Simulation summary

Within DFT (PBEsol), ZrNbGe2Si2 (C2) is found to have a mean distance between the niobium site and the 14 closest atoms of 2.950 Å. Nb12Pt2AgAl (P2/m) was studied in DFT (PBE), where its mean distance between the niobium site and the 14 closest atoms equals 3.021 Å.